Simulation summary

| Crystal | System | Method | Remark | Result |
|---|---|---|---|---|
| isolated neutral Mn–Ta diatomic system | lowest state found, φ defined by V(r) = (Z_1Z_2e²/4πε_0r)φ(r) | scalar-relativistic r2SCAN | not checked against measurements | screening function at r = 0.3 Å 0.115; screening function at r = 0.35 Å 0.0889; screening function at r = 0.4 Å 0.0688; screening function at r = 0.45 Å 0.0537; screening function at r = 0.5 Å 0.0425; screening function at r = 0.6 Å 0.0275 |
| isolated neutral Ti–Hf diatomic system | lowest state found, φ defined by V(r) = (Z_1Z_2e²/4πε_0r)φ(r) | scalar-relativistic r2SCAN | not checked against measurements | screening function at r = 0.7 Å 0.0190; screening function at r = 0.8 Å 0.0126; screening function at r = 0.9 Å 0.00834 |
| an isolated pair of neutral Li and Pt atoms | lowest electronic state found, the interaction energy over the bare nuclei's repulsion | scalar-relativistic r2SCAN | not checked against measurements | screening function at r = 0.4 Å 0.0865; screening function at r = 0.45 Å 0.0695; screening function at r = 0.5 Å 0.0563; screening function at r = 0.6 Å 0.0377 |
| isolated neutral K–Tc diatomic system | lowest state found, φ defined by V(r) = (Z_1Z_2e²/4πε_0r)φ(r) | scalar-relativistic r2SCAN | not checked against measurements; r2SCAN's free Tc atom has a configuration that isn't the lowest in CCSD(T) | screening function at r = 2.6 Å -8.82e-05 |
| an isolated pair of neutral Mo and Ba atoms | lowest electronic state found, the interaction energy over the bare nuclei's repulsion | scalar-relativistic r2SCAN | not checked against measurements | screening function at r = 1.4 Å 0.00205; screening function at r = 1.5 Å 0.00141; screening function at r = 1.6 Å 0.000946; screening function at r = 1.8 Å 0.000381; screening function at r = 2 Å 0.000122; screening function at r = 2.2 Å 2.88e-05 |
| an isolated pair of neutral V and La atoms | lowest electronic state found, the interaction energy over the bare nuclei's repulsion | scalar-relativistic r2SCAN | not checked against measurements | screening function at r = 0.3 Å 0.129; screening function at r = 0.35 Å 0.101; screening function at r = 0.4 Å 0.0817; screening function at r = 0.45 Å 0.0662; screening function at r = 0.5 Å 0.0528; screening function at r = 0.6 Å 0.0340 |
| isolated neutral Ar–Kr diatomic system | lowest state found, φ defined by V(r) = (Z_1Z_2e²/4πε_0r)φ(r) | scalar-relativistic r2SCAN | this method missed its lab check on noble gases' repulsion below 80 eV | screening function at r = 1.8 Å 0.00220; screening function at r = 2 Å 0.00133; screening function at r = 2.2 Å 0.000775; screening function at r = 2.4 Å 0.000436; screening function at r = 2.6 Å 0.000236; screening function at r = 2.8 Å 0.000122 |
| isolated neutral Y–Y diatomic system | lowest state found, φ defined by V(r) = (Z_1Z_2e²/4πε_0r)φ(r) | scalar-relativistic r2SCAN | not checked against measurements | screening function at r = 0.7 Å 0.0241; screening function at r = 0.8 Å 0.0175; screening function at r = 0.9 Å 0.0128; screening function at r = 1 Å 0.00933; screening function at r = 1.1 Å 0.00683; screening function at r = 1.2 Å 0.00495 |
| isolated neutral Cr–Lu diatomic system | lowest state found, φ defined by V(r) = (Z_1Z_2e²/4πε_0r)φ(r) | scalar-relativistic r2SCAN | not checked against measurements | screening function at r = 0.3 Å 0.116; screening function at r = 0.35 Å 0.0896; screening function at r = 0.4 Å 0.0694; screening function at r = 0.45 Å 0.0541; screening function at r = 0.5 Å 0.0427; screening function at r = 0.6 Å 0.0275 |
| isolated neutral V–Cu diatomic system | lowest state found, φ defined by V(r) = (Z_1Z_2e²/4πε_0r)φ(r) | scalar-relativistic r2SCAN | not checked against measurements; r2SCAN's free V atom has a configuration that isn't the lowest in CCSD(T) | screening function at r = 0.8 Å 0.0160; screening function at r = 0.9 Å 0.0110; screening function at r = 1 Å 0.00749; screening function at r = 1.1 Å 0.00502; screening function at r = 1.2 Å 0.00332; screening function at r = 1.3 Å 0.00218 |
| isolated neutral Ru–W diatomic system | lowest state found, φ defined by V(r) = (Z_1Z_2e²/4πε_0r)φ(r) | scalar-relativistic r2SCAN | not checked against measurements; lacks spin-orbit coupling, which matters here | screening function at r = 1.8 Å -8.72e-05; screening function at r = 2 Å -0.000155 |
| isolated neutral P–Ir diatomic system | lowest state found, φ defined by V(r) = (Z_1Z_2e²/4πε_0r)φ(r) | scalar-relativistic r2SCAN | not checked against measurements; lacks spin-orbit coupling, which matters here | screening function at r = 0.9 Å 0.0107; screening function at r = 1 Å 0.00727; screening function at r = 1.1 Å 0.00486; screening function at r = 1.2 Å 0.00316; screening function at r = 1.3 Å 0.00194; screening function at r = 1.4 Å 0.00108 |
| isolated neutral N–In diatomic system | lowest state found, φ defined by V(r) = (Z_1Z_2e²/4πε_0r)φ(r) | scalar-relativistic r2SCAN | not checked against measurements | screening function at r = 0.45 Å 0.0880; screening function at r = 0.5 Å 0.0724; screening function at r = 0.6 Å 0.0482; screening function at r = 0.7 Å 0.0323; screening function at r = 0.8 Å 0.0221; screening function at r = 0.9 Å 0.0153 |
| isolated neutral Rb–Rh diatomic system | lowest state found, φ defined by V(r) = (Z_1Z_2e²/4πε_0r)φ(r) | scalar-relativistic r2SCAN | not checked against measurements | screening function at r = 2.2 Å -5.17e-05 |
| isolated neutral H–Ge diatomic system | lowest state found, φ defined by V(r) = (Z_1Z_2e²/4πε_0r)φ(r) | scalar-relativistic r2SCAN | not checked against measurements | screening function at r = 0.25 Å 0.229; screening function at r = 0.3 Å 0.178; screening function at r = 0.35 Å 0.141; screening function at r = 0.4 Å 0.114; screening function at r = 0.45 Å 0.0940; screening function at r = 0.5 Å 0.0786 |
| isolated neutral Ar–Cu diatomic system | lowest state found, φ defined by V(r) = (Z_1Z_2e²/4πε_0r)φ(r) | scalar-relativistic r2SCAN | not checked against measurements | screening function at r = 1.1 Å 0.00656; screening function at r = 1.2 Å 0.00460; screening function at r = 1.3 Å 0.00317; screening function at r = 1.4 Å 0.00215; screening function at r = 1.5 Å 0.00143; screening function at r = 1.6 Å 0.000942 |
| an isolated pair of neutral Ni and Rb atoms | lowest electronic state found, the interaction energy over the bare nuclei's repulsion | scalar-relativistic r2SCAN | not checked against measurements | screening function at r = 2 Å 1.99e-05; screening function at r = 2.2 Å -6.18e-05; screening function at r = 2.4 Å -0.000160 |
| isolated neutral Ne–Sc diatomic system | lowest state found, φ defined by V(r) = (Z_1Z_2e²/4πε_0r)φ(r) | scalar-relativistic r2SCAN | not checked against measurements | screening function at r = 2.6 Å 0.000141; screening function at r = 2.8 Å 0.000101; screening function at r = 3 Å 6.99e-05; screening function at r = 3.25 Å 4.12e-05 |
| isolated neutral Ru–Hg diatomic system | lowest state found, φ defined by V(r) = (Z_1Z_2e²/4πε_0r)φ(r) | scalar-relativistic r2SCAN | not checked against measurements | screening function at r = 0.9 Å 0.00793; screening function at r = 1 Å 0.00547; screening function at r = 1.1 Å 0.00385; screening function at r = 1.2 Å 0.00275; screening function at r = 1.3 Å 0.00196; screening function at r = 1.4 Å 0.00140 |
| an isolated pair of neutral Hg atoms | lowest electronic state found, the interaction energy over the bare nuclei's repulsion | scalar-relativistic r2SCAN | not checked against measurements | screening function at r = 0.45 Å 0.0406; screening function at r = 0.5 Å 0.0314; screening function at r = 0.6 Å 0.0198; screening function at r = 0.7 Å 0.0131; screening function at r = 0.8 Å 0.00886; screening function at r = 0.9 Å 0.00611 |
| isolated neutral Si–Ar diatomic system | lowest state found, φ defined by V(r) = (Z_1Z_2e²/4πε_0r)φ(r) | scalar-relativistic r2SCAN | not checked against measurements | screening function at r = 0.45 Å 0.107; screening function at r = 0.5 Å 0.0885; screening function at r = 0.6 Å 0.0628; screening function at r = 0.7 Å 0.0470; screening function at r = 0.8 Å 0.0368; screening function at r = 0.9 Å 0.0289 |
| isolated neutral Sc–Nb diatomic system | lowest state found, φ defined by V(r) = (Z_1Z_2e²/4πε_0r)φ(r) | scalar-relativistic r2SCAN | not checked against measurements | screening function at r = 0.6 Å 0.0417; screening function at r = 0.7 Å 0.0292; screening function at r = 0.8 Å 0.0199; screening function at r = 0.9 Å 0.0135; screening function at r = 1 Å 0.00942; screening function at r = 1.1 Å 0.00649 |
| isolated neutral La–Bi diatomic system | lowest state found, φ defined by V(r) = (Z_1Z_2e²/4πε_0r)φ(r) | scalar-relativistic r2SCAN | not checked against measurements | screening function at r = 0.4 Å 0.0571; screening function at r = 0.45 Å 0.0453; screening function at r = 0.5 Å 0.0366; screening function at r = 0.6 Å 0.0241; screening function at r = 0.7 Å 0.0163; screening function at r = 0.8 Å 0.0115 |
| isolated neutral Nb–Ag diatomic system | lowest state found, φ defined by V(r) = (Z_1Z_2e²/4πε_0r)φ(r) | scalar-relativistic r2SCAN | not checked against measurements | screening function at r = 2.2 Å -3.47e-05; screening function at r = 2.4 Å -0.000105 |
| an isolated pair of neutral Li and S atoms | lowest electronic state found, the interaction energy over the bare nuclei's repulsion | scalar-relativistic r2SCAN | not checked against measurements | screening function at r = 0.25 Å 0.291; screening function at r = 0.3 Å 0.247; screening function at r = 0.35 Å 0.207; screening function at r = 0.4 Å 0.172; screening function at r = 0.45 Å 0.142; screening function at r = 0.5 Å 0.117 |
| isolated neutral N–Ti diatomic system | lowest state found, φ defined by V(r) = (Z_1Z_2e²/4πε_0r)φ(r) | scalar-relativistic r2SCAN | not checked against measurements | screening function at r = 0.1 Å 0.505; screening function at r = 0.125 Å 0.442; screening function at r = 0.15 Å 0.390; screening function at r = 0.2 Å 0.304; screening function at r = 0.25 Å 0.237; screening function at r = 0.3 Å 0.188 |
| isolated neutral Tc–Pt diatomic system | lowest state found, φ defined by V(r) = (Z_1Z_2e²/4πε_0r)φ(r) | scalar-relativistic r2SCAN | not checked against measurements | screening function at r = 0.9 Å 0.00762; screening function at r = 1 Å 0.00510 |
| isolated neutral S–Br diatomic system | lowest state found, φ defined by V(r) = (Z_1Z_2e²/4πε_0r)φ(r) | scalar-relativistic r2SCAN | not checked against measurements | screening function at r = 0.5 Å 0.0696; screening function at r = 0.6 Å 0.0464; screening function at r = 0.7 Å 0.0324; screening function at r = 0.8 Å 0.0237; screening function at r = 0.9 Å 0.0177; screening function at r = 1 Å 0.0131 |
| an isolated pair of neutral S and Te atoms | lowest electronic state found, the interaction energy over the bare nuclei's repulsion | scalar-relativistic r2SCAN | not checked against measurements; the basis may hold a barely bound electron too tightly | screening function at r = 0.4 Å 0.0934 |
| isolated neutral S–In diatomic system | lowest state found, φ defined by V(r) = (Z_1Z_2e²/4πε_0r)φ(r) | scalar-relativistic r2SCAN | not checked against measurements | screening function at r = 0.25 Å 0.184; screening function at r = 0.3 Å 0.148; screening function at r = 0.35 Å 0.119; screening function at r = 0.4 Å 0.0952; screening function at r = 0.5 Å 0.0636; screening function at r = 0.6 Å 0.0448 |
| isolated neutral B–Mo diatomic system | lowest state found, φ defined by V(r) = (Z_1Z_2e²/4πε_0r)φ(r) | scalar-relativistic r2SCAN | not checked against measurements | screening function at r = 0.9 Å 0.0169; screening function at r = 1 Å 0.0109; screening function at r = 1.1 Å 0.00687; screening function at r = 1.2 Å 0.00416; screening function at r = 1.3 Å 0.00222; screening function at r = 1.4 Å 0.000841 |
| isolated neutral Cr–Rh diatomic system | lowest state found, φ defined by V(r) = (Z_1Z_2e²/4πε_0r)φ(r) | scalar-relativistic r2SCAN | not checked against measurements | screening function at r = 0.25 Å 0.177; screening function at r = 0.3 Å 0.138; screening function at r = 0.35 Å 0.108; screening function at r = 0.4 Å 0.0859; screening function at r = 0.45 Å 0.0693; screening function at r = 0.5 Å 0.0566 |